r²SCAN+rVV10 run on La₆CTe₅ (C2/m, monoclinic) finished: elastic stiffness constant C44 = 45.7 GPa, elastic stiffness constant C55 = 47.1 GPa, elastic stiffness constant C66 = 31.8 GPa, elastic stiffness constant C15 = -18.5 GPa, elastic stiffness constant C25 = 19.8 GPa, elastic stiffness constant C35 = 1.9 GPa
DFT (r2SCAN) run on Ti4Ta2Al3C3 (C2/c) finished: elastic stiffness constant C46 = 0.3 GPa
DFT (r2SCAN) run on Zr₆IrZn₅ (Cmmm, orthorhombic) finished: elastic stiffness constant C44 = 56.7 GPa, elastic stiffness constant C55 = 62.9 GPa, elastic stiffness constant C66 = 17.9 GPa
DFT (r2SCAN) run on NdBO3 (P-1) finished: elastic stiffness constant C11 = 242 GPa, elastic stiffness constant C12 = 88.1 GPa, elastic stiffness constant C13 = 67.1 GPa, elastic stiffness constant C22 = 238 GPa, elastic stiffness constant C23 = 48.3 GPa, elastic stiffness constant C33 = 218 GPa